{"compound": "e + GeFBr2 → F + GeBr2+ + 2e (dissociative ionization, gas phase)", "method": "B2GP-PLYP-D3(BJ)//ωB97X-D3(BJ)", "remark": "not checked against measurements", "0 K thermochemical limit for the reaction [eV]": 12.83}
{"compound": "dissociative electron capture by gaseous BBr2(SH) to give BBr(SH) + Br⁻", "method": "PBE0-D3(BJ)//ωB97X-D3(BJ)", "remark": "not checked against measurements", "0 K thermochemical limit for the reaction [eV]": 0.92}